PBEsol predicts that Ru at the Σ13 (431)[-111] symmetric tilt grain boundary in bcc Mo (0.99 solute atoms per nm²) (remark: the same calculation in r2SCAN missed its lab check) has a segregation energy at the most stable site, relative to the most stable site in bulk Mo (negative = bound) of -0.83 eV.